First-principles data

Task: estimate the HISS result for Fe7InN2 (Fm-3m) (+1.5% biaxial strain in the (001) plane).
Answer: calculated E_gap 0.0 eV

Q: What does HSE06 hybrid DFT give for YAP (yttrium orthoaluminate) (+0.5% isotropic strain within the (001) plane)?
A: The distance from Al to its farthest first-shell neighbor is 1.928 angstrom and the out-of-plane strain normal to (001) is -0.356 %.

Q: What does DFT-LDA give for TaW3Se8 (Pmm2) (remark: doubtful: it includes the strain energy of another functional's geometry)?
A: The E_f is -0.7 eV atom⁻¹.

Q: What does HSE06 hybrid DFT give for Nb6AlAu (Pm-3)?
A: The calculated E_gap is 0.0 eV.

Task: estimate the MACE-MPA-0 (machine-learned potential) result for Ru3OsTe4Se4 (C2/m) (+1.5% uniaxial deformation along [100]).
Answer: E_strained − E_unstrained 1.491 meV atom⁻¹ and uniaxial stress (+ tensile, − compressive) 1.478 GPa

Task: estimate the HSE06+D3(BJ) result for Ti2Sn3S6Se4 (P3m1).
Answer: calculated E_g (direct) 0.961 eV

Q: What does MS0 give for FeNb2S6 (Cm) (+1.6% uniaxial strain along [010], other dimensions held) (remark: doubtful)?
A: The effective mass of electrons is 0.53 m_0.

Task: estimate the rVV10 result for C6H3I3 (P212121) (under 6 GPa pressure) (remark: without LO-TO splitting).
Answer: highest phonon wavenumber at q = 0 (without LO–TO splitting) 3126 cm^-1